The indium-zirconium pair (In_Hf–Zr_Hf) in monoclinic HfO₂ [P2₁/c] (charge +1, spin 1, about C1 symmetry, nucleus: O with 3 Hf at 2.10 to 2.15 Å and 1 O at 2.32 Å, 5.05 Å from the atom with the most spin) was studied in hybrid DFT (HSE06), where its oxygen-17 hyperfine interaction tensor eigenvalue closest to zero equals 1.53 MHz, its intermediate-magnitude principal value of the ¹⁷O hyperfine tensor equals 2.02 MHz, its largest-magnitude principal value of the ¹⁷O hyperfine tensor equals -77.6 MHz and its core correction A1c to the ¹⁷O Fermi-contact hyperfine coupling equals 22.6 MHz.
Within r2SCAN on r2SCAN+rVV10 geometries, intact adsorbed BuPO3H2 on bare Mo(110) (coverage 0.65 per nm²) is found to have a work function after adsorption of 3.85 eV.
The magnesium-scandium pair (Mg_Si–Sc_Si) in 4H-SiC (4H polytype, charge 0, spin 3/2, on the hexagonal site of Si and the quasi-cubic site of Si, about Cs symmetry) was studied in r2SCAN on HSE06 geometries (remark: the ground state is unsure), where its spin population summed over all C atoms equals 2.75 electrons, its spin population summed over all Mg atoms equals 0.12 electrons, its spin population summed over all Sc atoms equals 0.07 electrons and its spin population summed over all Si atoms equals 0.06 electrons.
Within hybrid DFT (HSE06), the carbon-gallium pair (C_O–Ga_Al) in α-Al₂O₃ (charge +1, spin 1/2, about C1 symmetry, nucleus: O with 1 C at 1.52 Å and 3 Al at 1.86 to 2.08 Å, 1.52 Å from the atom with the most spin) (remark: this charge is never the stable one) is found to have an oxygen-17 hyperfine interaction tensor eigenvalue closest to zero of 2.07 MHz, an intermediate-magnitude principal value of the ¹⁷O hyperfine tensor of 5.04 MHz, a largest-magnitude principal value of the ¹⁷O hyperfine tensor of -20.9 MHz and a core correction A1c to the ¹⁷O Fermi-contact hyperfine coupling of 4.24 MHz.